First-principles data

Task: estimate the DFT (r2SCAN) result for Si₀.₇₅Ge₀.₂₅ on (110) Si with In substitution for either Ge or Si at the interface (areal density 1.19 × 10¹⁴ cm⁻²) (remark: the alloy is an ordered stand-in).
Answer: energy on the substitutional site in the interior of Si relative to the main interface site 0.11 eV, substitutional impurity energy in the fifth atomic plane of silicon, referenced to the principal interfacial site 0.11 eV, ΔE (substituting for Si in Si atomic layer 3, relative to the main interface site) 0.09 eV, relative energy when substituting for Si in the first Si atomic layer (main interface site = 0) 0.03 eV, site energy w.r.t. the main interface site (substituting for Si, 1st Si₀.₇₅Ge₀.₂₅ atomic layer) 0.01 eV and relative energy (Ge site in the 2nd atomic layer of Si₀.₇₅Ge₀.₂₅ vs. main interface site) 0.03 eV

Task: estimate the DFT (r2SCAN) result for Si (111) with a TiPt₈ overlayer.
Answer: interfacial energy γ -0.73 J/m2

Q: What does r2SCAN+rVV10 give for PtGeSe (010) on an orthorhombic SrZrO₃ (010) substrate?
A: The W_sep is 0.59 J/m2, the shortest interatomic distance across the interface is 2.98 Å and the dipole-induced potential shift at the interface is -0.24 eV.

Q: What does r2SCAN with HSE06 band edges give for the a-ZrO₂/crystalline Ti interface, interfacial oxygen 4.5 nm⁻² (remark: a learned potential made the glass; doubtful)?
A: The Schottky barrier Φ_p is 4.237 eV.

Q: What does r2SCAN+rVV10 give for the Zn (0001)–TiO₂ (001) (anatase type) interface (remark: this method failed a lab check: a work of adhesion's change between two substrates)?
A: The W_sep is 0.62 J/m2, the work of adhesion (capped at twice the metal surface energy) is 0.62 J/m2 and the contact angle θ is 86 degrees.

Q: What does r2SCAN+rVV10 with HSE06 band edges give for RuSi (100) deposited on Ba₂HfS₄ (001)?
A: The valence band lineup (RuSi measured from Ba₂HfS₄) is 1.34 eV and the conduction band lineup (RuSi measured from Ba₂HfS₄) is 0.41 eV.

Q: What does r2SCAN+rVV10 with HSE06 band edges give for Fd-3m YRh2(110) on Immm Na2PtO2(011) (remark: this method failed a lab check: a barrier's change between two metals on one substrate)?
A: The Schottky barrier Φ_n is 1.36 eV and the Schottky barrier Φ_p is 1.82 eV.

Task: estimate the r2SCAN with HSE06 band edges result for GaN (0001̄) with a Ba overlayer (remark: this method failed its lab check).
Answer: Schottky barrier Φ_n 1.62 eV and Schottky barrier Φ_p 1.53 eV

Task: estimate the r2SCAN with HSE06 band edges result for AlGaSb₂ (001) with a GdSi overlayer (remark: this method failed a lab check: a barrier's change between two contacts on one III–V crystal; this method failed a lab check: a barrier's change between two nitrides or other such compounds on Si or Ge; 4f levels left out).
Answer: Schottky barrier Φ_n 0.48 eV and Schottky barrier Φ_p 0.37 eV

Q: What does r2SCAN+rVV10 with HSE06 band edges give for Fm-3m ThN(100) on Pmc21 ScAlN2(010) [wurtzite (10-10)] (remark: this method failed a lab check: a barrier's change between two metals on one substrate)?
A: The Schottky barrier Φ_n is 1.45 eV and the Schottky barrier Φ_p is 2.76 eV.

Q: What does r2SCAN with HSE06 band edges give for Si (110) with a NbPt₂ overlayer (remark: this method failed its lab check)?
A: The Schottky barrier Φ_n is 0.66 eV and the Schottky barrier Φ_p is 0.46 eV.

Q: What does r2SCAN+rVV10 give for a MoSTe/MoSeTe heterobilayer?
A: The E_bind is 17.56 meV/Å², the d_int is 3.976 Å and the interface dipole (ID) is -0.01 eV.

Q: What does r2SCAN+rVV10 give for PtCoO₂ (0001) on a Zr₂Se (010) substrate?
A: The W_sep is 5.73 J/m2, the shortest interatomic distance across the interface is 2.40 Å and the ΔΦ (PtCoO₂ relative to Zr₂Se) is 1.71 eV.

Task: estimate the r2SCAN+rVV10 result for monolayer phosphorene on RuO2(110) (remark: the sheet didn't stay whole).
Answer: W_ad (unrelaxed) 1.865 J/m2, interlayer spacing at the contact 1.571 Å, work function Φ of the contact 5.456 eV and vacuum-level shift ΔE_vac upon sheet adsorption -1.087 eV

Q: What does r2SCAN+rVV10 give for GaP (100) on a TlSe (110) substrate?
A: The W_sep is 0.47 J/m2, the shortest interatomic distance across the interface is 2.43 Å and the dipole-induced potential shift at the interface is 0.81 eV.

Q: What does r2SCAN+rVV10 give for Cu(111) on In2O3(110) (bixbyite structure) (remark: this method failed a lab check: a work of adhesion's change between two substrates)?
A: The W_sep is 1.53 J/m2, the work of adhesion (capped at twice the metal surface energy) is 1.53 J/m2 and the contact angle θ is 100 degrees.

Task: estimate the DFT (r2SCAN) result for C49-TiSi₂(131)/Si(111) interface with P substituted for Si (areal density 0.65 × 10¹⁴ cm⁻²) (remark: the reference site may not be converged; an idealized interface; this method failed its lab check).
Answer: segregation energy from bulk Si -1.11 eV and dopant segregation energy, C49-TiSi₂ bulk to interface -0.96 eV

Q: What does r2SCAN+rVV10 give for Ti₃InN (100) on a TiH₂ (101) substrate?
A: The W_sep is 2.64 J/m2, the shortest interatomic distance across the interface is 1.85 Å and the ΔΦ (Ti₃InN relative to TiH₂) is -0.57 eV.

Q: What does r2SCAN+rVV10 give for Cr(110) on SrHfO3(001) (orthorhombic perovskite structure) (remark: this method failed a lab check: a work of adhesion's change between two substrates)?
A: The W_sep is 2.01 J/m2, the work of adhesion (capped at twice the metal surface energy) is 2.01 J/m2 and the contact angle θ is 111 degrees.

Task: estimate the r2SCAN+rVV10 result for the In (101)–zinc blende-structured BP (110) interface.
Answer: metal–substrate distance 2.44 Å

Q: What does DFT (r2SCAN) give for the a-ZrO₂/crystalline NbTaN₂ interface, interfacial oxygen 7 nm⁻² (remark: a learned potential made the glass)?
A: The electrode work function (WF) after interface cleavage is 6.890 eV.

Q: What does r2SCAN+rVV10 give for A15 W (110) on an As₂Se₃ (010) substrate (remark: this method failed a lab check: work of separation)?
A: The W_sep is 3.22 J/m2.

Task: estimate the DFT (r2SCAN) result for 4H-SiC (0001) with a Cu₂As overlayer.
Answer: interfacial energy γ 1.50 J/m2

Task: estimate the r2SCAN+rVV10 result for I4/mcm CuAl2(110) on P42/mnm NiF2(101) (remark: this method failed a lab check: work of separation).
Answer: W_sep 1.13 J/m2